zincblende Ge0.5Si0.5 (No. 216), gold incorporated on the silicon sublattice, single-mode RTA at T = 300 K, ordered approximant, net defect charge +1 e, 1×10²⁶ defects/m³, e-ph scattering omitted | r²SCAN + T-matrix and Boltzmann transport (remark: this method missed its lab check on dopants that give free carriers; rough, as its electronic state depends on the k-points; the real, disordered material conducts heat much less well; sensitive to a small gap between the defect's levels) | phonon frequency (below which 50% of the heat is carried): 3.1 THz | phonon mean free path (below which 50% of the heat is carried): 30 nm
GaInO4Zn (No. 160), platinum incorporated on the gallium sublattice, ordered structure, neutral charge state, 2S = 1, defect density 1×10²⁰ cm⁻³, 300 K, relaxation-time approximation | HSE06 (partly with r²SCAN force constants) + T-matrix and Boltzmann transport (remark: the same calculation in r2SCAN missed its lab check; leaves out scattering by the defect's spin or reorientation; the real, disordered material conducts heat much less well) | phonon frequency (below which 50% of the heat is carried): 1.3 THz | phonon mean free path (below which 50% of the heat is carried): 190 nm